Calculated properties

| Compound | Space group | Case | Theory | Remark | Net moment [μB/atom] | expt. |
|---|---|---|---|---|---|---|
| CoPd4C | P21/c | - | GGA-PBE | - | 0.21 | - |
| cubic AlMn intermetallic | Pm-3m | - | SCAN | not the ground state | 0.00 | - |
| monoclinic palladium cobalt nickel oxide (Pd$_{2}$CoNiO$_{4}$) | P2/m | uniaxially strained by -3% along [001] | GGA-PBEsol | - | 0.12 | - |
| ZrTiCrN3 | P3m1 | on the lattice of ZrTiMoN3 | GGA-PBEsol | - | 0.37 | - |
| HfCoNiSi2 | I-4m2 | +1.5% uniaxial strain along [001] | GGA-PBE | - | 0.13 | - |
| tetragonal Fe$_{2}$Co$_{3}$Ni$_{3}$ intermetallic | P4mm | uniaxially strained by +1% along [001] | r²SCAN | - | 1.63 | - |
| Mn2PCl | P-6m2 | on the lattice of Mn2AsCl | PBE+rVV10L | - | 0.00 | - |
| CoPt | Pm-3m | - | WC | - | 1.12 | CoPt (tetragonal, P4/mmm): saturation moment per atom 1.18 μB |